Crystal  Space group  Functional  Computed energy of the lowest optically active exciton (with Eg from G0W0) [eV]
ZrGeO₄  I4₁/a  the Bethe-Salpeter equation (on r²SCAN's bands, from G0W0's gap)  5.78